Calculated properties

Compound  Space group  Theory  Result
LiNiPdO4  Imma, #74  r²SCAN+U  Js 0.16 T
YCuW2O8  P2/c  r2SCAN  mean Bader effective charge QB of Y 2.33 e; mean Bader effective charge QB of Cu 0.95 e; mean Bader effective charge QB of W 3.05 e; mean Bader effective charge QB of O -1.17 e